Computed values

Q: What does PBEsol, harmonic give for LiCaP (space group P63/mmc)?
A: The PBEsol frequency of the lowest zone-center optical mode (imaginary given as negative) is 92 cm⁻¹, the PBEsol maximum zone-center phonon frequency without the nonanalytic term is 469 cm⁻¹, the PBEsol frequency of the softest cell-doubling mode (negative values denote imaginary modes) is -81 cm⁻¹, the most negative phonon frequency (PBEsol, 0 if no imaginary modes) is -81 cm⁻¹ and the maximum phonon frequency (PBEsol) is 495 cm⁻¹.

Q: What does HSE06 hybrid DFT give for stannite Cu2BeSnS4?
A: The theoretical lowest direct bandgap is 1.16 eV and the theoretical band gap with SOC is 1.15 eV.

Task: estimate the r2SCAN with spin-orbit coupling result for TlScTe2 (space group R-3m).
Answer: E_inv (r2SCAN, negative for inverted bands) 0.50 eV

Task: estimate the r2SCAN meta-GGA result for Sr2NCl (space group R-3m).
Answer: density 4.05 g/cm³, energy relative to competing phases -95 meV atom⁻¹ and cohesive energy per atom 4.10 eV per atom

Task: estimate the r2SCAN meta-GGA result for Cd2SbSe2I3 (space group R3m).
Answer: volume per atom 32.9 A^3/atom

Task: estimate the r2SCAN meta-GGA result for Pd3Ga7 (space group Im-3m).
Answer: ΔH_f -0.42 eV per atom

Q: What does r2SCAN+rVV10 give for Ti5ZnBi3 (space group P63/mcm) (remark: metallic, and in good metals electrons carry most of the heat)?
A: The Debye average elastic wave velocity (v_m) is 3.00 km/s, the highest acoustic velocity v_max over all propagation directions is 5.07 km/s, the lowest elastic wave velocity along any direction is 2.58 km/s, the Z_ac (polycrystalline) is 43.3 MRayl and the minimum lattice thermal conductivity at 300 K (Cahill model) is 0.74 W/m·K.

Q: What does r2SCAN+rVV10 give for KBa2Pt3Sb3 (space group P63/mcm)?
A: The density is 7.98 g/cm³, the energy relative to competing phases is 57 meV atom⁻¹, the cohesive energy per atom is 4.41 eV per atom and the total density of states (TDOS) at E_F is 0.98 per eV per atom.